First-principles data

DFT-LDA gives a neutral Cl vacancy in ZrSHCl (space group R3m) (28-atom cell, from the pure elements) (remark: doubtful: it includes the strain energy of another functional's geometry) a defect formation energy of 4.0 eV. r2SCAN+rVV10 gives a neutral Ge-site vacancy (site 2 of 5) in Sn3Ge5Se5Te3 (space group Pm, #6) (pure-element reservoirs, 32-atom supercell) (remark: doubtful: it includes the strain energy of another functional's geometry) a defect formation energy of 1.2 eV. DFT-LDA gives neutral interstitial Sn in SnGe4Si7 (space group P3m1, #156) (pure-element reservoirs, 36-atom supercell) (remark: doubtful: it includes the strain energy of another functional's geometry) a defect formation energy of 2.5 eV. GGA-PBEsol predicts that neutral interstitial Te in In3YLa2Te6 (space group C2/m, #12) (pure-element reservoirs, 36-atom supercell) has a defect formation energy of 1.1 eV. r²SCAN predicts that a neutral Se-site vacancy in CsHSe (space group R3m, #160) (pure-element reservoirs, 36-atom supercell) has a defect formation energy of 2.3 eV. PET-OMat-S (machine-learned potential) gives a neutral Mn vacancy in MgMn2Te4 (space group I41/amd) (28-atom cell, from the pure elements) a defect formation energy of 1.3 eV. vdW-DF2 gives a neutral O interstitial in Ni6Zn2C (space group P4/mmm) (36-atom cell, from the pure elements) (remark: doubtful: it includes the strain energy of another functional's geometry) a defect formation energy of 1.3 eV. SOGGA predicts that a neutral O vacancy (site 3 of 8) in Mg3Al2GeO8 (space group Cm) (28-atom cell, from the pure elements) has a defect formation energy of 3.6 eV. HSE gives a neutral Sn-site vacancy in Sn3TiS7Se (space group R3m, #160) (pure-element reservoirs, 24-atom supercell) (remark: doubtful: it includes the strain energy of another functional's geometry) a defect formation energy of 1.9 eV. rMS-RPBEl predicts that a neutral As vacancy in La6As2P3S (space group C2/m) (36-atom cell, from the pure elements) (remark: doubtful: it includes the strain energy of another functional's geometry) has a defect formation energy of 3.4 eV. r²SCAN gives a neutral Sn-site vacancy (site 1 of 2) in Sn4CrSe8 (space group R-3m, #166) (pure-element reservoirs, 26-atom supercell) a defect formation energy of -0.1 eV. HSE gives the neutral H interstitial in FeRuSr4O8 (space group Cmmm, #65) (pure-element reservoirs, 28-atom supercell) (remark: doubtful: it includes the strain energy of another functional's geometry) a defect formation energy of -0.7 eV. GGA-PBEsol gives a neutral Zn-on-Al antisite defect (5-fold site) in Al3Zn4MgCa2 (space group P-4m2, #115) (pure-element reservoirs, 30-atom supercell) a defect formation energy of 0.1 eV. SCAN+rVV10 gives neutral interstitial Zn in ordered Cd0.625Zn0.375Se (space group Cm, #8) (pure-element reservoirs, 32-atom supercell) (remark: doubtful: it includes the strain energy of another functional's geometry) a defect formation energy of 1.9 eV. r²SCAN predicts that a neutral Nb-on-Ru antisite defect in InRuNb6 (space group Pm-3, #200) (pure-element reservoirs, 32-atom supercell) has a defect formation energy of 0.8 eV. r2SCAN+SOC gives the neutral H interstitial in CsCl-type PdCa (space group Pm-3m, #221) (Ca-rich limit, 32-atom supercell) (remark: doubtful: it includes the strain energy of another functional's geometry) a defect formation energy of -0.5 eV. PET-OMat-S (machine-learned potential) gives a neutral As-on-Se antisite defect (site 1 of 2) in AuY4AsSe2 (space group P2/m, #10) (pure-element reservoirs, 32-atom supercell) a defect formation energy of 0.7 eV. r²SCAN gives a neutral Hf-site vacancy (next to 3 C and 1 N) in Hf8C3N2 (space group C2/m, #12) (pure-element reservoirs, 26-atom supercell) a defect formation energy of 5.0 eV. DFT-LDA gives the neutral O interstitial in Ta3Mg5N8 (space group R-3m, #166) (pure-element reservoirs, 32-atom supercell) (remark: doubtful: it includes the strain energy of another functional's geometry) a defect formation energy of 0.2 eV. HSE gives a neutral Mg-on-Pd antisite in MgZrPdCu (space group F-43m) (32-atom cell, from the pure elements) (remark: doubtful: it includes the strain energy of another functional's geometry) a defect formation energy of 2.1 eV. GGA-PBEsol predicts that a neutral Co vacancy (site 2 of 3) in Co6NiSi7 (space group C2/m) (28-atom cell, from the pure elements) has a defect formation energy of 0.6 eV. r²SCAN predicts that the neutral H interstitial in Pd3SbO8 (space group R-3m, #166) (pure-element reservoirs, 24-atom supercell) has a defect formation energy of -1.0 eV. GGA-PBEsol predicts that a neutral N interstitial in ZrTi2AgN (space group P4/mmm) (30-atom cell, from the pure elements) has a defect formation energy of -2.8 eV. HSE predicts that a neutral Sn-on-S antisite (next to 2 Mo and 1 W) in a sheet of SnWMoS6 (27-atom cell, from the pure elements) (remark: doubtful: it includes the strain energy of another functional's geometry) has a defect formation energy of 2.4 eV. r²SCAN predicts that a neutral Rb vacancy in Rb2ZnPo2 (space group Ibam) (30-atom cell, from the pure elements) has a defect formation energy of 3.0 eV. r2SCAN+SOC predicts that a neutral Mg-on-Zn antisite in Sr5MgZn2 (space group Fmmm) (32-atom cell, from the pure elements) (remark: doubtful: it includes the strain energy of another functional's geometry) has a defect formation energy of 0.4 eV. SOGGA11 predicts that neutral interstitial Ag in AlIn3Ag4Sr2 (space group P-4m2, #115) (pure-element reservoirs, 30-atom supercell) (remark: doubtful: it includes the strain energy of another functional's geometry) has a defect formation energy of 1.7 eV. MACE-MPA-0 (machine-learned potential) predicts that a neutral Ca-site vacancy in BiIn2Ca (space group P4/mmm, #123) (pure-element reservoirs, 32-atom supercell) has a defect formation energy of 1.9 eV. OFR2 predicts that a neutral Au interstitial in Y3Pt2Au3 (space group P31m) (24-atom cell, from the pure elements) (remark: doubtful: it includes the strain energy of another functional's geometry) has a defect formation energy of -0.3 eV. DFT-LDA predicts that the neutral H interstitial in seligmannite (PbCuAsS3) (pure-element reservoirs, 24-atom supercell) (remark: doubtful: it includes the strain energy of another functional's geometry) has a defect formation energy of 0.6 eV. DFT-LDA gives a neutral Mg-site vacancy in Cd2MgSeTe2 (space group C2, #5) (pure-element reservoirs, 24-atom supercell) (remark: doubtful: it includes the strain energy of another functional's geometry) a defect formation energy of 3.2 eV. r²SCAN gives a neutral N vacancy (site 1 of 4) in TaNb2N3 (space group P-3m1) (48-atom cell, from the pure elements) a defect formation energy of 3.3 eV.